r2SCAN+rVV10 gives Rb2BeAsH (space group P21/m) a rubidium 4p occupation number per atom of 6.0, a Rb 4p-band center vs. VBM (occupied states) of -11.69 eV, an arsenic 4s occupation number per atom of 1.5, an As 4s-band center vs. VBM (occupied states) of -9.15 eV, an arsenic 4p occupation number per atom of 4.2 and an As 4p-band center vs. VBM (occupied states) of -0.84 eV. r2SCAN meta-GGA predicts that Al<sub>2</sub>Cs<sub>2</sub>GeSi (space group P4mm, #99) has a germanium 4p occupation number per atom of 3.4, a centroid of the occupied Ge 4p PDOS (E<sub>F</sub> = 0) of -2.08 eV, a silicon 3p occupation number per atom of 3.4 and a centroid of the occupied Si 3p PDOS (E<sub>F</sub> = 0) of -2.12 eV. r2SCAN+rVV10 predicts that C<sub>14</sub>H<sub>14</sub>BrNO<sub>5</sub> (space group P2<sub>1</sub>, #4) has a nitrogen 2p occupation number per atom of 1.9, a N 2p-band center vs. VBM (occupied states) of -7.70 eV, a bromine 4p occupation number per atom of 5.0 and a Br 4p-band center vs. VBM (occupied states) of -2.03 eV. r2SCAN meta-GGA predicts that Ir<sub>3</sub>RuCr<sub>4</sub> (space group I4/mmm, #139) has a chromium 3d occupation number per atom of 5.0, a centroid of the occupied Cr 3d PDOS (E<sub>F</sub> = 0) of -2.04 eV, a ruthenium 4d occupation number per atom of 7.3, a centroid of the occupied Ru 4d PDOS (E<sub>F</sub> = 0) of -2.62 eV, an iridium 5d occupation number per atom of 7.9 and a centroid of the occupied Ir 5d PDOS (E<sub>F</sub> = 0) of -3.29 eV. r2SCAN+rVV10 gives H<sub>3</sub>OSbF<sub>6</sub> (space group I2<sub>1</sub>3, #199) a hydrogen 1s occupation number per atom of 0.4, a H 1s-band center vs. VBM (occupied states) of -6.59 eV, a fluorine 2p occupation number per atom of 5.6 and a F 2p-band center vs. VBM (occupied states) of -1.41 eV. r2SCAN meta-GGA predicts that IrCoSi (space group Pnma, #62) has a cobalt 3d occupation number per atom of 7.8, a centroid of the occupied Co 3d PDOS (E<sub>F</sub> = 0) of -2.16 eV, an iridium 5d occupation number per atom of 8.1, a centroid of the occupied Ir 5d PDOS (E<sub>F</sub> = 0) of -3.71 eV, a silicon 3p occupation number per atom of 2.9 and a centroid of the occupied Si 3p PDOS (E<sub>F</sub> = 0) of -5.23 eV. r2SCAN+U gives NiBiSbO<sub>6</sub> (space group P4<sub>2</sub>nm, #102) a bismuth 6s occupation number per atom of 1.0, a Bi 6s-band center vs. VBM (occupied states) of -9.29 eV, a bismuth 6p occupation number per atom of 1.1, a Bi 6p-band center vs. VBM (occupied states) of -4.46 eV, a nickel 3d occupation number per atom of 8.2 and a Ni 3d-band center vs. VBM (occupied states) of -2.09 eV. r2SCAN meta-GGA gives RhZrHf (space group P4/nmm, #129) a hafnium 5d occupation number per atom of 3.0, a centroid of the occupied Hf 5d PDOS (E<sub>F</sub> = 0) of -1.98 eV, a zirconium 4d occupation number per atom of 3.0, a centroid of the occupied Zr 4d PDOS (E<sub>F</sub> = 0) of -1.87 eV, a rhodium 4d occupation number per atom of 8.3 and a centroid of the occupied Rh 4d PDOS (E<sub>F</sub> = 0) of -3.10 eV.